First-principles data

compound  symmetry  system  functional  highest spin moment of any atom [μB]
rhombohedral LiGdSe₂ (112̄0) surface  R3̄m  6.1 Å film  DFT-PBEsol  6.894